Computed values

wurtzite ZnO with 8.33% Be on the cation sublattice, (0001) film at 0% biaxial strain, one quasi-random Zn44Be4O48 cell, uniform polarization reversal through the layered hexagonal structure by DFT (LDA) (remark: not checked against measurements) => switching barrier 263.8 meV per formula unit, energy of the reversed state relative to the start, with the dopants left in place 0.0 meV per formula unit, spontaneous polarization (half the charge switched along c) 90.7 μC/cm²